DFT results

Within SCAN+rVV10, In3AlP2As2 in #156 is found to have a computed largest energy gap near the Fermi level of 0.685 eV and a computed E_LUMO − E_HOMO of 0.685 eV. Within HISS, CsGdMnSe3 in Cmcm (remark: not the ground state) is found to have a computed largest energy gap near the Fermi level of 2.579 eV, a computed E_LUMO − E_HOMO of 2.579 eV and a largest on-site spin moment of 7.057 μ_B. Within HSE06, Bi3AsS3 in P21/m is found to have a computed largest energy gap near the Fermi level of 0.870 eV and a computed E_LUMO − E_HOMO of 0.870 eV. Nickel replacing cobalt in TaMnCoGa in #216 (sublattice concentration 1/8) was studied in HSE06, where its computed largest energy gap near the Fermi level equals 0.817 eV and its computed E_LUMO − E_HOMO equals 0.000 eV.